DFT results

- TiGeSi (space group #15), (001) plane strained biaxially by -1.6%: PBEsol lattice constant a 4.804 Å, lattice constant b 8.232 Å, lattice constant c 4.950 Å, density 5.759 g/cm³, mean distance to the nearest neighbour 2.561 Å, shortest distance from Si to its first shell of neighbours 2.551 Å
- CsRbPdBr5Cl (space group #44): r²SCAN lattice constant a 7.412 Å, lattice constant b 7.466 Å, lattice constant c 10.64 Å, density 4.287 g/cm³, mean distance to the nearest neighbour 2.732 Å
- SrTaNb2O6 (space group #38), -1.6% [001] uniaxial strain: LDA lattice constant a 2.901 Å, lattice constant b 11.70 Å, lattice constant c 7.177 Å, density 7.505 g/cm³, mean distance to the nearest neighbour 2.028 Å, shortest distance from Nb to its first shell of neighbours 1.917 Å
- PdPtTe2 (space group #164), pressurized to 2 GPa: PBEsol lattice constant a 4.183 Å, lattice constant c 5.574 Å, density 10.95 g/cm³, mean distance to the nearest neighbour 2.776 Å, shortest distance from Pd to its first shell of neighbours 2.787 Å, longest distance from Pd to its first shell of neighbours 2.804 Å